DFT results

r2SCAN+rVV10 predicts that In2Te3 [Cc] has a calculated band-gap energy of 1.0 eV. Experiment gives In2Te3 (sphalerite, high-temperature, F-43m) a band gap of 1.0 eV (298 K, approximate).
GW (G0W0@r2SCAN) gives Li2Cd3SiSb4 [I-42m] (start: r²SCAN) a calculated band-gap energy of 0.8 eV.
HSE06 gives Ta2O11Se2 [R-3m] a calculated band-gap energy of 4.5 eV.
r2SCAN gives Nb2AgRbO6 [R3m] a calculated band-gap energy of 2.7 eV.
HSE06 predicts that Li2SrSiTe4 [I-42m] has a calculated band-gap energy of 1.3 eV.
HSE06 predicts that ZnCd3Te4 [Pmn21] has a calculated band-gap energy of 1.7 eV.
HSE06 gives KNaN2O4 [Fddd] a calculated band-gap energy of 4.5 eV.
HSE06 predicts that TaLiN2 [R-3m] has a calculated band-gap energy of 2.1 eV.
HSE06 predicts that Bi2CsClF6 [Imm2] has a calculated band-gap energy of 5.6 eV.
HSE06 predicts that ULa6O12 [R-3] has a calculated band-gap energy of 3.7 eV.
HSE06 gives ZnBe3Te4 [P-43m] a calculated band-gap energy of 2.7 eV.
rev-vdW-DF2 gives CsInTeCl6 [F-43m] a calculated band-gap energy of 2.4 eV.